Simulation summary

According to LAK on r²SCAN geometries, an In atom (bonded to 6 O and 1 H; to 6 O without the defect; 2.23 Å from the defect) at interstitial H (charge -1; as H on metal; nearest metals In at 1.7 Å, In at 2.2 Å, In at 2.6 Å, In at 2.8 Å and In at 2.9 Å) in amorphous form of In2O3 (remark: such values missed their lab check, which had only other elements; a learned potential made the glass; usually not the lowest form at this charge) has a ¹¹⁵In quadrupole coupling C_Q (eQV_zz/h) of 227 MHz.

At the LAK on r²SCAN geometries level, an In atom (bonded to 6 O at 2.07 to 2.46 Å) (the lower in coupling of 2 such) in amorphous phase of In-Ga-Zn-O with 10:1:1 cation stoichiometry (pristine structure from quench run 7) (remark: such values missed their lab check, which had only other elements; a learned potential made the glass) shows a ¹¹⁵In quadrupole coupling C_Q (eQV_zz/h) of -288 MHz.

According to LAK on r²SCAN geometries, an In atom (bonded to 6 O at 2.08 to 2.37 Å) in amorphous indium zinc oxide with an atomic In:Zn ratio of 2:1 (pristine structure from quench run 7) (remark: such values missed their lab check, which had only other elements; a learned potential made the glass) has a ¹¹⁵In quadrupole coupling C_Q (eQV_zz/h) of -256 MHz.

At the LAK on r²SCAN geometries level, an In atom (bonded to 5 O at 2.02 to 2.24 Å) in amorphous In-Ga oxide (In:Ga = 3:1) (defect-free, quenched sample 6) (remark: such values missed their lab check, which had only other elements; a learned potential made the glass) shows a ¹¹⁵In quadrupole coupling C_Q (eQV_zz/h) of 303 MHz.

According to LAK on r²SCAN geometries, an In atom (bonded to 5 O; 3.99 Å from the defect) at an O vacancy (charge 0; the missing O was bonded to 4 In; nearest metals In at 1.9 Å, In at 2.2 Å, In at 2.3 Å, In at 2.7 Å and In at 3.9 Å) in amorphous phase of In-Ga-Zn-O with 4:1:1 cation stoichiometry (remark: such values missed their lab check, which had only other elements; a learned potential made the glass) has a ¹¹⁵In quadrupole coupling C_Q (eQV_zz/h) of 245 MHz.

At the r2SCAN level, an In atom (bonded to 5 O; 3.59 Å from the defect) at interstitial H (charge +1; as a hydroxyl; nearest metals In at 2.6 Å, In at 2.7 Å, In at 2.7 Å, Ga at 2.8 Å and In at 3.0 Å) in amorphous phase of In-Ga-Zn-O with 3:2:1 cation stoichiometry (remark: such values missed their lab check, which had only other elements; a learned potential made the glass) shows a ¹¹⁵In quadrupole coupling C_Q (eQV_zz/h) of -182 MHz and a quadrupolar asymmetry parameter ηQ of 0.82.

At the r2SCAN level, an In atom (bonded to 4 O; to 5 O without the defect; 2.35 Å from the defect) at an O vacancy (charge +2; the missing O was bonded to 2 In and 1 Ga; nearest metals In at 2.1 Å, In at 2.4 Å, Ga at 2.8 Å, Ga at 3.1 Å and Zn at 3.3 Å) in amorphous phase of In-Ga-Zn-O with 2:3:1 cation stoichiometry (remark: such values missed their lab check, which had only other elements; a learned potential made the glass; includes a lasting rearrangement of the glass) shows a ¹¹⁵In quadrupole coupling C_Q (eQV_zz/h) of -386 MHz and a quadrupolar asymmetry parameter ηQ of 0.69.

According to HSE06 on r²SCAN geometries, an In atom (bonded to 6 O; to 5 O without the defect; 2.62 Å from the defect) at interstitial H (charge +1; as a hydroxyl; nearest metals In at 2.6 Å, In at 2.7 Å, In at 2.7 Å, In at 2.8 Å and In at 2.8 Å) in amorphous indium zinc oxide with an atomic In:Zn ratio of 5:1 (remark: such values missed their lab check, which had only other elements; a learned potential made the glass) has a ¹¹⁵In quadrupole coupling C_Q (eQV_zz/h) of -207 MHz.

At the HSE06 on r²SCAN geometries level, an In atom (bonded to 6 O; 3.02 Å from the defect) at an O vacancy (charge +2; the missing O was bonded to 2 In and 1 Ga; nearest metals Ga at 2.0 Å, In at 2.2 Å, In at 2.6 Å, In at 3.0 Å and Ga at 3.4 Å) in amorphous In-Ga oxide (In:Ga = 2:1) (remark: such values missed their lab check, which had only other elements; a learned potential made the glass) shows a ¹¹⁵In quadrupole coupling C_Q (eQV_zz/h) of -122 MHz.

According to r2SCAN, an In atom (bonded to 6 O; to 7 O without the defect; 2.45 Å from the defect) at interstitial H (charge +1; as a hydroxyl; nearest metals Zn at 2.3 Å, Zn at 2.4 Å, In at 2.5 Å, Zn at 2.5 Å and Zn at 2.6 Å) in amorphous In-Zn oxide (In:Zn = 1:2) (remark: such values missed their lab check, which had only other elements; a learned potential made the glass) has a ¹¹⁵In quadrupole coupling C_Q (eQV_zz/h) of -141 MHz and a quadrupolar asymmetry parameter ηQ of 0.87.